With r²SCAN, we obtain for an O vacancy holding one H (charge 0; as H on metal; the missing O was bonded to 1 Ga and 3 Zn; nearest metals Zn at 1.5 Å, Ga at 2.0 Å, Zn at 2.5 Å, Ga at 3.1 Å and Zn at 3.1 Å) in In-Ga-Zn oxide (amorphous, 1:3:6 metal atomic ratio) (remark: not checked against measurements; a learned potential made the glass; this form is never the stable one in HSE06) an rms EPR linewidth ΔB_rms (whole pattern, In, Ga and H hyperfine structure) of 88.7 mT, a residual In, Ga and H hyperfine-induced ESR width without the dominant nucleus (SD of the full spectrum about its centre) of 13.5 mT and a fractional spin participation ratio in a supercell of approximately 150 atoms of 0.044. Calculations on an O vacancy with one H 2.2 Å away (charge 0; as H on metal; the missing O was bonded to 2 In and 1 Ga; the metals nearest to the vacant site are In at 1.7 Å, Ga at 1.9 Å, In at 2.9 Å, Zn at 3.2 Å and In at 3.4 Å) in In-Ga-Zn oxide (amorphous, 3:1:1 metal atomic ratio) with LAK on r2SCAN geometries (remark: not checked against measurements; a learned potential made the glass; it may ionize in a larger cell; this form is never the stable one in HSE06) yield an rms EPR linewidth ΔB_rms (whole pattern, In, Ga and H hyperfine structure) of 127.1 mT, a residual In, Ga and H hyperfine-induced ESR width without the dominant nucleus (SD of the full spectrum about its centre) of 52.0 mT and a fractional spin participation ratio in a supercell of approximately 170 atoms of 0.058. Calculations on an O vacancy with one H 2.3 Å away (charge 0; as H on metal; the missing O was bonded to 1 In and 2 Ga; the metals nearest to the vacant site are Ga at 1.7 Å, Ga at 2.0 Å, In at 2.2 Å, Zn at 3.1 Å and Ga at 3.2 Å) in In-Ga-Zn oxide (amorphous, 1:4:1 metal atomic ratio) with r²SCAN (remark: not checked against measurements; a learned potential made the glass; this form is never the stable one in HSE06) yield an rms EPR linewidth ΔB_rms (whole pattern, In, Ga and H hyperfine structure) of 122.8 mT, a residual In, Ga and H hyperfine-induced ESR width without the dominant nucleus (SD of the full spectrum about its centre) of 23.5 mT and a fractional spin participation ratio in a supercell of approximately 170 atoms of 0.026. With HSE06 on r2SCAN geometries, we obtain for an O vacancy with one H 2.9 Å away (charge 0; as H on metal; the missing O was bonded to 3 Ga; the metals nearest to the vacant site are Ga at 1.7 Å, Ga at 1.8 Å, Ga at 2.2 Å, Ga at 3.4 Å and Ga at 3.4 Å) in gallium zinc oxide (amorphous, 5 Ga per 1 Zn) (remark: not checked against measurements; a learned potential made the glass; this form is never the stable one in HSE06) an rms EPR linewidth ΔB_rms (whole pattern, In, Ga and H hyperfine structure) of 95.7 mT, a residual In, Ga and H hyperfine-induced ESR width without the dominant nucleus (SD of the full spectrum about its centre) of 10.8 mT and a fractional spin participation ratio in a supercell of approximately 170 atoms of 0.032. With HSE06 on r2SCAN geometries, we obtain for an O vacancy holding one H (charge 0; as H on metal; the missing O was bonded to 2 In and 1 Zn; nearest metals In at 2.1 Å, Zn at 2.2 Å, In at 2.4 Å, Ga at 3.1 Å and Ga at 3.8 Å) in low-density a-InGaZnO4 (ρ = 4.75 g/cm³) (remark: not checked against measurements; a learned potential made the glass; it may ionize in a larger cell; this form is never the stable one in HSE06) an rms EPR linewidth ΔB_rms (whole pattern, In, Ga and H hyperfine structure) of 740.4 mT, a residual In, Ga and H hyperfine-induced ESR width without the dominant nucleus (SD of the full spectrum about its centre) of 38.4 mT and a fractional spin participation ratio in a supercell of approximately 170 atoms of 0.021. With HSE06 on r2SCAN geometries, we obtain for an O vacancy with one H 2.8 Å away (charge 0; as H on metal; the missing O was bonded to 1 In, 1 Ga and 2 Zn; the metals nearest to the vacant site are Ga at 2.0 Å, In at 2.0 Å, Zn at 2.2 Å, Zn at 2.5 Å and In at 3.6 Å) in In-Ga-Zn oxide (amorphous, 3:2:1 metal atomic ratio) (remark: not checked against measurements; a learned potential made the glass; it may ionize in a larger cell; this form is never the stable one in HSE06) an rms EPR linewidth ΔB_rms (whole pattern, In, Ga and H hyperfine structure) of 230.2 mT, a residual In, Ga and H hyperfine-induced ESR width without the dominant nucleus (SD of the full spectrum about its centre) of 32.1 mT and a fractional spin participation ratio in a supercell of approximately 170 atoms of 0.052. Calculations on an O vacancy with one H 2.7 Å away (charge 0; as H on metal; the missing O was bonded to 2 In and 2 Zn; the metals nearest to the vacant site are In at 2.0 Å, Zn at 2.0 Å, In at 2.2 Å, Zn at 2.7 Å and Ga at 3.6 Å) in In-Ga-Zn oxide (amorphous, 5:1:6 metal atomic ratio) with r²SCAN (remark: not checked against measurements; a learned potential made the glass; this form is never the stable one in HSE06) yield an rms EPR linewidth ΔB_rms (whole pattern, In, Ga and H hyperfine structure) of 478.1 mT, a residual In, Ga and H hyperfine-induced ESR width without the dominant nucleus (SD of the full spectrum about its centre) of 14.3 mT and a fractional spin participation ratio in a supercell of approximately 160 atoms of 0.031. With LAK on r2SCAN geometries, we obtain for an O vacancy with one H 2.8 Å away (charge 0; as H on metal; the missing O was bonded to 2 In and 1 Ga; the metals nearest to the vacant site are Ga at 1.8 Å, Ga at 2.3 Å, In at 2.4 Å, Zn at 2.5 Å and In at 2.9 Å) in In-Ga-Zn oxide (amorphous, 4:2:3 metal atomic ratio) (remark: not checked against measurements; a learned potential made the glass; it may ionize in a larger cell; this form is never the stable one in HSE06) an rms EPR linewidth ΔB_rms (whole pattern, In, Ga and H hyperfine structure) of 109.4 mT, a residual In, Ga and H hyperfine-induced ESR width without the dominant nucleus (SD of the full spectrum about its centre) of 16.4 mT and a fractional spin participation ratio in a supercell of approximately 170 atoms of 0.030. With HSE06 on r2SCAN geometries, we obtain for an O vacancy holding one H (charge 0; with one electron trapped on metals) in amorphous In-Ga oxide (In:Ga = 1:5) (remark: not checked against measurements; a learned potential made the glass; such forms are almost never the stable ones; some sites may ionize in a larger cell; some sites aren't minima in HSE06; some sites have a separate and much higher structure than the next lower charge's) an rms width of the whole ESR spectrum from In, Ga and H hyperfine splittings (mean of 25 sites) of 242.6 mT, a SD of the complete ESR hyperfine pattern from In, Ga and H (minimum of 25 sites) of 74.5 mT, an rms width of the whole ESR spectrum from In, Ga and H hyperfine splittings (largest of 25 sites) of 696.3 mT and a site-to-site scatter (1σ, 25 sites) in the standard deviation of the entire EPR pattern arising from In, Ga and H hyperfine interactions of 180.8 mT. With LAK on r2SCAN geometries, we obtain for an O vacancy with one H 3.8 Å away (charge 0; as H on metal; the missing O was bonded to 2 In and 1 Zn; the metals nearest to the vacant site are Zn at 1.6 Å, Ga at 1.8 Å, Zn at 2.2 Å, Zn at 3.1 Å and In at 3.1 Å) in In-Ga-Zn oxide (amorphous, 2:1:2 metal atomic ratio) (remark: not checked against measurements; a learned potential made the glass; this form is never the stable one in HSE06) an rms EPR linewidth ΔB_rms (whole pattern, In, Ga and H hyperfine structure) of 60.5 mT, a residual In, Ga and H hyperfine-induced ESR width without the dominant nucleus (SD of the full spectrum about its centre) of 4.6 mT and a fractional spin participation ratio in a supercell of approximately 160 atoms of 0.049. With LAK on r2SCAN geometries, we obtain for an O vacancy (charge +1; the missing O was bonded to 2 In, 1 Ga and 1 Zn; nearest metals Ga at 2.2 Å, Zn at 2.2 Å, In at 2.4 Å, In at 2.7 Å and In at 3.2 Å) in In-Ga-Zn oxide (amorphous, 2:1:1 metal atomic ratio) (remark: not checked against measurements; a learned potential made the glass; this form is never the stable one in HSE06) an rms EPR linewidth ΔB_rms (whole pattern, In, Ga and H hyperfine structure) of 401.8 mT, a residual In, Ga and H hyperfine-induced ESR width without the dominant nucleus (SD of the full spectrum about its centre) of 26.0 mT and a fractional spin participation ratio in a supercell of approximately 170 atoms of 0.038.